## BaAg2SnS4 (I222)
r2SCAN, on the structure from r2SCANh results
electronic contribution to the dielectric constant (r2SCAN): 5.93

## tetragonal CuCd2GaTe4 (I-42m)
r2SCAN, on the structure from HSEsol results
electronic contribution to the dielectric constant (r2SCAN): 9.25

## tetragonal TlSe (I4/mcm)
r2SCAN, on the structure from HSEsol results
electronic contribution to the dielectric constant (r2SCAN): 10.51
lab value: electronic permittivity = 12

## YAl3N4 (Cm)
r2SCAN, on the structure from HSE06 results
electronic contribution to the dielectric constant (r2SCAN): 5.00

## orthorhombic TiGeO4 (Cmmm)
r2SCAN, on the structure from HSE06 results
electronic contribution to the dielectric constant (r2SCAN): 5.34

## tetragonal MgIn2SnAs4 (I-42m)
r2SCAN, on the structure from HSEsol results
electronic contribution to the dielectric constant (r2SCAN): 10.69

## triclinic AsTeSe2 (P1)
r2SCAN, on the structure from HSEsol results
electronic contribution to the dielectric constant (r2SCAN): 6.88

## InGa2Te3 (C2/m)
r2SCAN, on the structure from r2SCANh results
electronic contribution to the dielectric constant (r2SCAN): 7.84